First-principles data

formula & symmetry & functional & remark & result \\
\hline
WGeSi2O8 & C2/m & PET-MAD-S 1.6 (machine-learned potential) & without LO-TO splitting & highest optical phonon frequency at Γ 867 cm⁻¹ \\
CsRb2FeO3 & C2/m & PBE+U & - & maximum site-projected spin moment 4.130 Bohr magnetons \\